Calculated properties

[r2SCAN+D3(BJ)] Ca2MgO3 (Immm), (010) surface, 11.6 Å film: ionization energy = 4.4 eV